Ag substituting for Ga (Ag$_{\mathrm{Ga}}$) in α-Ga$_2$O$_3$ [R-3c, #167] was studied in hybrid DFT (HSE06), where its r$_{min}$(Ag–O), charge state q = -1 equals 2.06 angstrom, its Ag displacement from the ideal lattice site, charge state -1 equals 0.11 angstrom, its r$_{min}$(Ag–O), charge state q = -2 equals 2.12 angstrom and its Ag displacement from the ideal lattice site, charge state -2 equals 0.50 angstrom.

Within DD-RSH-CAM, interstitial Ag (Ag$_{\mathrm{i}}$) in c-In$_2$O$_3$ is found to have a r$_{min}$(Ag–O), charge state q = +3 of 2.18 angstrom, a r$_{min}$(Ag–O), charge state q = +2 of 2.17 angstrom and a r$_{min}$(Ag–O), charge state q = +1 of 2.38 angstrom.

Within DFT (r2SCAN), Ag substituting for Si (Ag$_{\mathrm{Si}}$) in α-quartz SiO$_2$ [P3$_2$21, #154] is found to have a r$_{min}$(Ag–O), charge state q = +2 of 2.00 angstrom, an Ag displacement from the ideal lattice site, charge state +2 of 1.92 angstrom, a r$_{min}$(Ag–O), charge state q = 0 of 1.92 angstrom, an Ag displacement from the ideal lattice site, charge state 0 of 0.56 angstrom, a r$_{min}$(Ag–O), charge state q = -1 of 1.92 angstrom and an Ag displacement from the ideal lattice site, charge state -1 of 0.67 angstrom.

Interstitial Ag (Ag$_{\mathrm{i}}$) in B-Ta$_2$O$_5$ was studied in hybrid DFT (HSE06), where its r$_{min}$(Ag–O), charge state q = +5 equals 1.91 angstrom, its r$_{min}$(Ag–O), charge state q = +4 equals 1.94 angstrom, its r$_{min}$(Ag–O), charge state q = +3 equals 1.97 angstrom, its r$_{min}$(Ag–O), charge state q = +2 equals 2.05 angstrom and its r$_{min}$(Ag–O), charge state q = +1 equals 2.09 angstrom.

Interstitial Ag (Ag$_{\mathrm{i}}$) in monoclinic HfO$_2$ [P2$_1$/c, #14] was studied in DFT (r2SCAN) (remark: this charge state isn't settled), where its r$_{min}$(Ag–O), charge state q = -2 equals 2.22 angstrom and its r$_{min}$(Ag–O), charge state q = -3 equals 2.24 angstrom.

Ag on Y's site in cubic Y2O3 [Ia-3] (on the 8a site with 6 O neighbours at a mean 2.28 Å) was studied in hybrid DFT (HSE06), where its r$_{min}$(Ag–O), charge state q = -2 equals 2.49 angstrom and its Ag displacement from the ideal lattice site, charge state -2 equals 0.08 angstrom.

Within hybrid DFT (HSE06), interstitial Ag in anatase TiO2 [I41/amd] is found to have a r$_{min}$(Ag–O), charge state q = +3 of 1.95 angstrom, a r$_{min}$(Ag–O), charge state q = +2 of 2.07 angstrom and a r$_{min}$(Ag–O), charge state q = +1 of 2.18 angstrom.

Interstitial Ag (Ag$_{\mathrm{i}}$) in corundum (Al$_2$O$_3$) was studied in DFT (r2SCAN) (remark: the guest may have taken a host atom's site), where its r$_{min}$(Ag–O), charge state q = +4 equals 1.97 angstrom, its r$_{min}$(Ag–O), charge state q = +3 equals 2.01 angstrom, its r$_{min}$(Ag–O), charge state q = +2 equals 2.02 angstrom and its r$_{min}$(Ag–O), charge state q = +1 equals 2.04 angstrom.

Interstitial Ag (Ag$_{\mathrm{i}}$) in polar orthorhombic ZrO$_2$ was studied in hybrid DFT (HSE06) (remark: this charge state isn't settled), where its r$_{min}$(Ag–O), charge state q = -2 equals 2.25 angstrom and its r$_{min}$(Ag–O), charge state q = -3 equals 2.22 angstrom.

Within hybrid DFT (HSE06), Ag substituting for Mg (Ag$_{\mathrm{Mg}}$) in B1 MgO (remark: this charge state isn't settled) is found to have a r$_{min}$(Ag–O), charge state q = -1 of 2.29 angstrom and an Ag displacement from the ideal lattice site, charge state -1 of 0.00 angstrom.

Ag substituting for Sn (Ag$_{\mathrm{Sn}}$) in ordered inverse spinel Zn$_2$SnO$_4$ [P4$_1$22, #91] was studied in DD-RSH-CAM, where its r$_{min}$(Ag–O), charge state q = +1 equals 1.96 angstrom, its Ag displacement from the ideal lattice site, charge state +1 equals 0.05 angstrom, its r$_{min}$(Ag–O), charge state q = 0 equals 1.98 angstrom, its Ag displacement from the ideal lattice site, charge state 0 equals 0.03 angstrom, its r$_{min}$(Ag–O), charge state q = -1 equals 2.11 angstrom and its Ag displacement from the ideal lattice site, charge state -1 equals 0.00 angstrom.

Ag on La's site in hexagonal La2O3 [P-3m1] was studied in DFT (r2SCAN) (remark: this charge state isn't settled), where its r$_{min}$(Ag–O), charge state q = +3 equals 1.99 angstrom and its Ag displacement from the ideal lattice site, charge state +3 equals 1.03 angstrom.

Within hybrid DFT (HSE06), Ag on In's site in ZnInGaO4 [R3m] is found to have a r$_{min}$(Ag–O), charge state q = +2 of 2.02 angstrom, an Ag displacement from the ideal lattice site, charge state +2 of 0.01 angstrom, a r$_{min}$(Ag–O), charge state q = +1 of 2.04 angstrom, an Ag displacement from the ideal lattice site, charge state +1 of 0.01 angstrom, a r$_{min}$(Ag–O), charge state q = 0 of 2.19 angstrom and an Ag displacement from the ideal lattice site, charge state 0 of 0.01 angstrom.

Interstitial Ag in Si2ON2 [Cmc21] was studied in DFT (r2SCAN), where its r$_{min}$(Ag–O), charge state q = -1 equals 2.27 angstrom.